DFT results

At the DFT-r2SCAN level, the (010) BiIn<sub>2</sub>Ag<sub>3</sub>O<sub>6</sub> surface [C2/m] (thickness t = 15.3 Å) shows a conduction band minimum below the vacuum level of 3.33 eV.
According to rev-vdW-DF2, the (11-20) ordered CdS<sub>0.5</sub>Se<sub>0.5</sub> surface [R3m] (thickness t = 8.4 Å) has a conduction band minimum below the vacuum level of 4.46 eV.
According to r2SCAN+rVV10, a nanosheet of MoSSe [Cm] (3-layer stack) (remark: doubtful) has a conduction band minimum below the vacuum level of 4.34 eV.
At the DFT-PBEsol level, the (110) surface of zinc-blende SiGe [F-43m] (5.9 Å film, hydrogen-capped) shows a conduction band minimum below the vacuum level of 3.25 eV.
At the r2SCAN+D3(BJ) level, the (010) LuLa<sub>3</sub>O<sub>6</sub> surface [Cm] (thickness t = 5.8 Å) (remark: doubtful: the cell's symmetry or starting geometry may have kept it from a lower structure) shows a conduction band minimum below the vacuum level of 1.01 eV.
At the r2SCAN+D3(BJ) level, the (100) Ga<sub>2</sub>Te<sub>5</sub> surface [I4/m] (thickness t = 11.8 Å) shows a conduction band minimum below the vacuum level of 4.46 eV.
At the PBE+D3 level, a sheet of BiBr3 [P-31m] (1 layer) shows a conduction band minimum below the vacuum level of 4.29 eV.
According to DFT (LDA), the (11-20) MnSiSb<sub>2</sub> surface [P3m1] (thickness t = 4.0 Å) has a conduction band minimum below the vacuum level of 4.78 eV.
At the DFT (LDA) level, the (10-10) wurtzite InSb surface (thickness t = 15.9 Å) shows a conduction band minimum below the vacuum level of 4.39 eV. Measurements on InSb (zincblende, F-43m) find an electron affinity of 4.59 eV (298 K).
According to DFT (LDA), the (11-20) surface of SnGe [R-3m] (8.5 Å film, hydrogen-capped) has a conduction band minimum below the vacuum level of 4.11 eV.
At the optB88-vdW level, a nanosheet of CdGeBr<sub>4</sub>Cl<sub>2</sub> shows a conduction band minimum below the vacuum level of 5.36 eV.
At the HSE06@PBE level, the (111) cubic BaF<sub>2</sub> surface (thickness t = 7.2 Å) shows a conduction band minimum below the vacuum level of 0.98 eV.
According to DFT-PBE, the (100) ordered Sn<sub>0.5</sub>Si<sub>0.5</sub>O<sub>2</sub> surface [P2<sub>1</sub>] (thickness t = 9.3 Å) has a conduction band minimum below the vacuum level of 5.63 eV.
According to DFT-PBE, the (11-20) HgCdSSe surface [R3m] (thickness t = 8.4 Å) has a conduction band minimum below the vacuum level of 4.42 eV.
At the DFT-HSE06 level, the (110) PbSnS<sub>2</sub> surface [P4/mmm] (thickness t = 11.8 Å) shows a conduction band minimum below the vacuum level of 2.92 eV.
At the HSE06@PBE level, a nanosheet of MoWSSe<sub>3</sub> [Pmn2<sub>1</sub>] (4-layer stack) (remark: doubtful) shows a conduction band minimum below the vacuum level of 3.32 eV.
At the DFT-r2SCAN level, the (110) zinc blende AlAs surface (thickness t = 8.0 Å) shows a conduction band minimum below the vacuum level of 4.13 eV. When AlAs (F-43m) is measured, the electron affinity is 3.5 eV (approximate value).
At the HSEsol level, a nanosheet of MoSnPtSe<sub>6</sub> [R3] (2-layer stack) (remark: doubtful: the cells may differ in a second way, such as a distortion that only some of them made, so their differences needn't come from the stated change) shows a conduction band minimum below the vacuum level of 5.20 eV.
At the DFT-HSE06 level, the (110) GaSb-I surface (thickness t = 6.6 Å) shows a conduction band minimum below the vacuum level of 4.25 eV. Measurements on it find an electron affinity of 4.06 eV (single crystal, (110) face, photoelectric threshold minus gap).
At the DFT-PBEsol level, a slab cut parallel to the (010) plane of ordered Sc<sub>0.5</sub>In<sub>0.5</sub>N (around 9 angstroms thick, outermost scandium swapped out for aluminum) shows a conduction band minimum below the vacuum level of 4.00 eV.
At the DFT-HSE06 level, the (11-20) ordered LiCl<sub>0.5</sub>I<sub>0.5</sub> surface [R-3m] (thickness t = 8.0 Å) shows a conduction band minimum below the vacuum level of 1.82 eV.
According to PBE+D3, the (110) cubic CdS surface [F-43m] (thickness t = 6.2 Å) has a conduction band minimum below the vacuum level of 3.79 eV. In the lab, CdS (P63mc) shows an electron affinity of 4.5 eV (n-type).
At the rSCAN level, the (11-20) ordered AlP<sub>0.5</sub>As<sub>0.5</sub> surface [R3m] (thickness t = 5.9 Å) shows a conduction band minimum below the vacuum level of 5.20 eV.
At the DFT-PBEsol level, the (100) surface of Cd2ZnS2Se [I-4m2] (8.1 Å film) shows a conduction band minimum below the vacuum level of 4.21 eV.
At the HSE06@PBE level, the (100) Al<sub>2</sub>GaP<sub>3</sub> surface [I-4m2] (thickness t = 3.9 Å) shows a conduction band minimum below the vacuum level of 3.44 eV.
According to HSE06+D3(BJ), the (100) AgP<sub>2</sub> surface [P2<sub>1</sub>/c] (thickness t = 11.3 Å) has a conduction band minimum below the vacuum level of 2.60 eV.
At the DFT-HSE06 level, the (010) surface of ScCu3In2O6 [C2/m] (9.8 Å film) shows a conduction band minimum below the vacuum level of 3.12 eV.
According to DFT (LDA), the (100) Al<sub>2</sub>InAs<sub>3</sub> surface [I-4m2] (thickness t = 4.1 Å) has a conduction band minimum below the vacuum level of 3.96 eV.
At the HSE06+D3(BJ) level, the (110) chalcopyrite GaCuSe<sub>2</sub> surface (thickness t = 6.0 Å) shows a conduction band minimum below the vacuum level of 4.43 eV. Experiment gives GaCuSe2 (I-42d) an electron affinity of 4 eV.
According to rev-vdW-DF2, a nanosheet of r-BN (2-layer stack) (remark: doubtful) has a conduction band minimum below the vacuum level of 1.57 eV. In experiments on BN (cubic, F-43m), the electron affinity is -0.3 eV.
According to DFT-PBE, a neutral Se vacancy in a sheet of GaSe (36 atoms per supercell) has a conduction band minimum below the vacuum level of 4.63 eV.
At the DFT-PBE level, the (11-20) surface of MgCdSe2 [R3m] (10.8 Å film) shows a conduction band minimum below the vacuum level of 4.11 eV.